Calculated properties

DFT (LDA) run on Ga1 Hf2 (I4/mcm) finished: density of states within about 0.2 eV of the Fermi level = 0.899 states/eV per atom
DFT (LDA) run on C1 Ta1 (P-62m), on the lattice of TaN finished: density of states within about 0.2 eV of the Fermi level = 0.661 states/eV per atom
WC run on 211 MAX phase Ti2AlC finished: density of states within about 0.2 eV of the Fermi level = 0.335 states/eV per atom
DFT (LDA) run on alpha-MoB2 (P6/mmm), at 20 GPa finished: density of states within about 0.2 eV of the Fermi level = 0.452 states/eV per atom, mean Fermi velocity = 6.954 10⁵ m/s
DFT (LDA) run on TiAl (P-3m1) finished: density of states within about 0.2 eV of the Fermi level = 0.743 states/eV per atom, mean Fermi velocity = 3.720 10⁵ m/s
DFT-PBE run on Cu1 Nb1 Pt1 Ru1 (P4mm), on the lattice of NbRuPtAl finished: density of states within about 0.2 eV of the Fermi level = 0.879 states/eV per atom, mean Fermi velocity = 3.779 10⁵ m/s
DFT-r2SCAN run on Ti2RuAl (P4/mmm), on the lattice of Ti2RuCu finished: density of states within about 0.2 eV of the Fermi level = 0.795 states/eV per atom, mean Fermi velocity = 2.544 10⁵ m/s, shear modulus (Hill average) = 77.52 GPa, Young's modulus (Hill average) = 206.4 GPa, elastic constant C11 = 312.4 GPa, elastic constant C12 = 139.6 GPa
DFT-PBE run on gamma-TiCu finished: density of states within about 0.2 eV of the Fermi level = 0.619 states/eV per atom, mean Fermi velocity = 3.677 10⁵ m/s